DFT results

1. the gas-phase dissociative ionization e⁻ + SnMe2(OMe)2 → SnMe2(OMe) + OCH3⁺ (rearranged) + 2 e⁻: ωB97M-V//ωB97X-D3(BJ) (remark: not checked against measurements) thermochemical threshold at 0 K 10.60 eV
2. the gas-phase dissociative ionization e⁻ + NHMe → CH3⁺ + NH + 2 e⁻, parent molecule: methylaminyl radical: CCSD(T)//ωB97X-D3(BJ) (remark: not checked against measurements) thermochemical threshold at 0 K 13.06 eV
3. dissociative (e,2e) reaction of gas-phase (CF3)2CHOH leading to neutral (CF3)2COH and the H⁺ ion, parent molecule: hexafluoroisopropanol: r2SCAN-D4//ωB97X-D3(BJ) thermochemical threshold at 0 K 17.42 eV
4. gas-phase EI fragmentation pathway Si(CF3)F2 + e⁻ → [SiF2]⁺ + CF3 + 2e⁻: B2GP-PLYP-D3(BJ)//ωB97X-D3(BJ) (remark: not checked against measurements) thermochemical threshold at 0 K 12.04 eV
5. gas-phase dissociative electron attachment e⁻ + PCl2(OtBu) → PCl2⁻ + OtBu: ωB97M-V//ωB97X-D3(BJ) (remark: not checked against measurements) thermochemical threshold at 0 K 2.10 eV
6. gas-phase electron–NSi2H6 collision process yielding the SiH3NSiH2⁺ fragment ion, a neutral H atom and 2 free electrons, parent molecule: disilylaminyl radical: B2GP-PLYP-D3(BJ)//ωB97X-D3(BJ) (remark: not checked against measurements) thermochemical threshold at 0 K 10.47 eV
7. gas-phase dissociative electron attachment e⁻ + C2H3F → CH2=CF⁻ + H, parent molecule: fluoroethylene: CCSD(T)//ωB97X-D3(BJ) (remark: not checked against measurements) thermochemical threshold at 0 K 3.27 eV
8. gas-phase dissociative ionization e⁻ + AlH(NHMe) → AlH + NHMe⁺ (rearranged) + 2 e⁻: PBE0-D3(BJ)//ωB97X-D3(BJ) (remark: not checked against measurements) thermochemical threshold at 0 K 8.88 eV
9. dissociative electron attachment to gas-phase NiOF yielding O⁻ and NiF: PBE0-D3(BJ)//ωB97X-D3(BJ) (remark: not checked against measurements) thermochemical threshold at 0 K 2.61 eV
10. gas-phase NH2⁺ formation via e⁻ + ZnF(NH2) → ZnF + NH2⁺ + 2e⁻: B2GP-PLYP-D3(BJ)//ωB97X-D3(BJ) (remark: not checked against measurements) thermochemical threshold at 0 K 14.55 eV
11. gas-phase ion-pair formation e⁻ + IrMeF2 → IrF2⁻ + CH3⁺ + e⁻: r2SCAN-D4//ωB97X-D3(BJ) (remark: not checked against measurements) thermochemical threshold at 0 K 10.14 eV
12. gas-phase dissociative ionization e⁻ + iPrNH2 → iPr + NH2⁺ + 2 e⁻, parent molecule: isopropylamine: CCSD(T)//ωB97X-D3(BJ) thermochemical threshold at 0 K 14.73 eV